Simulation summary

- Pb4SeS3 (Pm-3m): PET-OMAD-S (machine-learned potential) shear modulus (Hill average) 24.62 GPa, Young's modulus (Hill average) 63.99 GPa, highest zone-centre vibration of the computed cell 100.5 cm⁻¹, energy of mixing from PbSe and PbS in the Fm-3m structure 8.498 meV/atom, Poisson's ratio (Hill average) 0.300, longitudinal speed of sound in a polycrystal 3.304 km/s
- Li2AgGe (F-43m): PET-OMAD-S (machine-learned potential) shear modulus (Hill average) 28.53 GPa, Young's modulus (Hill average) 73.57 GPa, elastic constant C11 70.60 GPa, elastic constant C12 51.90 GPa, elastic constant C44 57.56 GPa, Poisson's ratio (Hill average) 0.289
- Sr2PBr (R-3m): PET-MAD-S 1.6 (machine-learned potential) shear modulus (Hill average) 20.07 GPa, Young's modulus (Hill average) 50.03 GPa, elastic constant C11 66.92 GPa, elastic constant C12 20.57 GPa, elastic constant C13 20.03 GPa, elastic constant C33 45.50 GPa
- AuCu3-type ScIn3 (Pm-3m, cubic): PET-OMAD-S (machine-learned potential) shear modulus (Hill average) 26.52 GPa, Young's modulus (Hill average) 69.76 GPa, elastic constant C11 95.53 GPa, elastic constant C12 46.62 GPa, elastic constant C44 28.00 GPa, highest zone-centre vibration of the computed cell 187.0 cm⁻¹
- Heusler ScPd2Ga: PET-OMAD-S (machine-learned potential) shear modulus (Hill average) 27.17 GPa, Young's modulus (Hill average) 76.36 GPa, elastic constant C11 150.3 GPa, elastic constant C12 126.2 GPa, elastic constant C44 46.40 GPa, Poisson's ratio (Hill average) 0.405
- thallium antimony telluride (TlSbTe2) (R-3m, rhombohedral): PET-OMAD-S (machine-learned potential) shear modulus (Hill average) 17.69 GPa, Young's modulus (Hill average) 45.15 GPa, elastic constant C11 62.66 GPa, elastic constant C12 19.47 GPa, elastic constant C13 26.05 GPa, elastic constant C33 38.88 GPa
- ordered AlP0.75As0.25 (P-4m2, tetragonal): GFN1-xTB (tight binding) shear modulus (Hill average) 35.17 GPa, Young's modulus (Hill average) 90.32 GPa, elastic constant C11 124.2 GPa, elastic constant C12 31.04 GPa, elastic constant C13 54.09 GPa, elastic constant C33 100.4 GPa
- Ti2CuGa (I4/mmm): MACE-MPA-0 (machine-learned potential) shear modulus (Hill average) 46.54 GPa, Young's modulus (Hill average) 122.2 GPa, elastic constant C11 152.3 GPa, elastic constant C12 70.19 GPa, elastic constant C13 97.79 GPa, elastic constant C33 145.8 GPa
- hcp Mg (P63/mmc), at 1 GPa: PET-OMAD-S (machine-learned potential) shear modulus (Hill average) 21.31 GPa, Young's modulus (Hill average) 54.18 GPa, elastic constant C11 69.00 GPa, elastic constant C12 28.76 GPa, elastic constant C13 21.22 GPa, elastic constant C33 74.95 GPa; vs expt.: Mg (P63/mmc) at ambient pressure: shear modulus 16.5 GPa (298 K), C11 59.74 GPa (single crystal, 298 K, adiabatic, ultrasonic pulse), C12 25.6 GPa (single crystal, 298 K, adiabatic, ultrasonic pulse), C13 20.8 GPa (single crystal); Mg (hcp, P63/mmc) at ambient pressure: Young's modulus 44.8 GPa; Mg (hexagonal, P63/mmc) at ambient pressure: C33 61 GPa (single crystal, 293 K, isothermal)
- Ca2Bi (I4/mmm): DFT-PBEsol shear modulus (Hill average) 23.81 GPa, Young's modulus (Hill average) 57.81 GPa, elastic constant C11 59.16 GPa, elastic constant C12 16.98 GPa, elastic constant C13 16.99 GPa, elastic constant C33 87.25 GPa
- BaCd3F8 (Pm-3m, cubic): DFT (LDA) shear modulus (Hill average) 26.07 GPa, Young's modulus (Hill average) 72.37 GPa, highest zone-centre vibration of the computed cell 408.2 cm⁻¹, Poisson's ratio (Hill average) 0.388, longitudinal speed of sound in a polycrystal 4.783 km/s, transverse speed of sound in a polycrystal 2.045 km/s
- ordered Mg0.5Cd0.5S (R3m, rhombohedral): DFT-PBEsol shear modulus (Hill average) 17.64 GPa, Young's modulus (Hill average) 48.18 GPa, elastic constant C11 90.01 GPa, elastic constant C12 48.24 GPa, elastic constant C13 41.68 GPa
- scheelite hafnium germanate: DFT-PBEsol shear modulus (Hill average) 99.52 GPa, Young's modulus (Hill average) 261.8 GPa, elastic constant C11 434.9 GPa, elastic constant C12 179.1 GPa, elastic constant C13 141.8 GPa
- rock-salt ScN (Fm-3m): PET-OMat-S (machine-learned potential) shear modulus (Hill average) 152.5 GPa, Young's modulus (Hill average) 363.3 GPa, elastic constant C11 379.3 GPa, elastic constant C12 104.4 GPa, elastic constant C44 163.5 GPa, Poisson's ratio (Hill average) 0.191
- CuAl3 (Cmmm): PET-OMAD-S (machine-learned potential) shear modulus (Hill average) 39.36 GPa, Young's modulus (Hill average) 103.2 GPa, Poisson's ratio (Hill average) 0.311, longitudinal speed of sound in a polycrystal 5.922 km/s, transverse speed of sound in a polycrystal 3.103 km/s, elastic Debye temperature 422.1 K
- ordered Sn0.5Ge0.25Si0.25 (P-4m2, tetragonal): PET-MAD-S 1.6 (machine-learned potential) shear modulus (Hill average) 24.26 GPa, Young's modulus (Hill average) 63.30 GPa, elastic constant C11 91.91 GPa, elastic constant C12 27.73 GPa, elastic constant C13 42.79 GPa, elastic constant C33 75.28 GPa